Simulation summary

the reaction Mo((CH3)3CN)2(CH3NCH2)(N(CH3)2)* → Mo((CH3)3CN)2(N(CH3)2)* + CH3NCH2* on Si-terminated Mo5Si3(110); rev-vdW-DF2 (remark: the barrier may be too low, as DFT didn't follow the whole path); Mo-N distance in the transition state (breaking bond): 2.81 Å; magnitude of the transition state's imaginary frequency (rigid slab): 69 cm-1; net Bader charge on the adsorbate in the transition state: -1.57 e; zero-point correction to the forward barrier: 0.00 eV